Computed values

At the r2SCAN+rVV10 level, a freestanding (111)-oriented Hf<sub>0.5</sub>Zr<sub>0.5</sub>O<sub>2</sub> thin film 5 cation layers thick, cut from the ferroelectric orthorhombic Pca2_1 phase (polar c axis, alternating Hf and Zr planes, under +1.5% biaxial strain, clean surfaces) (remark: not checked against measurements) shows an in-plane normal stress of the equally strained bulk along the 7.25 Å lattice vector (positive in tension) of 5.01 GPa, a yy component of the bulk stress tensor at equal strain (x along the 7.25 Å cell vector, z along the film normal, positive for tension) of 5.42 GPa and an absolute off-diagonal in-plane stress σ<sub>xy</sub> of the equally strained bulk crystal (x ∥ 7.25 Å lattice vector) of 0.53 GPa.